Compound & System & Functional & Remark & Harmonic wavenumber [cm-1] \\
\hline
α-cristobalite SiO2(101) with 4.9 single silanols per nm² & band of the bend of OH bonded to Si (the higher in wavenumber of 2 such; one mode per cell) at the reacting site before the step Ta-O-H* + HfCl4 → Ta-O-HfCl3* + HCl (earlier: TaCl5 binds at O-H and loses Cl as HCl, then H2O replaces the grafted group's Cl with OH, releasing HCl (four times)), 1.6 nm² cell & rev-vdW-DF2 & such values missed their lab check in r2SCAN+rVV10 & 1105 \\